Within PBEsol on HSE06 geometries, a missing O atom next to substitutional Ga on the Ti site (VO–GaTi) in rutile (titanium dioxide) (charge 0, spin 1/2, about C1 symmetry, nucleus: Ti with 6 O at 2.00 to 2.02 Å, with the most spin) (remark: hardly checked against measurements for such a metal; the defect's images may have set the spin's place; the orbital term is left out, and may be large) is found to have an A$_{dip}$(⁴⁷Ti) (A∥ = A$_{iso}$ + 2A_dip) of 6.43 MHz.